Calculated properties

aminated monoclinic HfO₂(001) (bridging NH₂: 3.8 nm⁻², bridging OH: 3.8 nm⁻²), surface Hf atom (bonded to 5 O and N, and to O of the adsorbate; 1.2 Å below the adsorbate-free surface's top heavy atom) beside intact adsorbed iPrOH, surface coverage 0.95 nm⁻² by r2SCAN on r2SCAN+rVV10 geometries (remark: the surface is metastable, as it has a lower form) -> ground-state QTAIM charge of Hf 2.62 e, final-state Bader charge of Hf, including the core-hole charge 2.75 e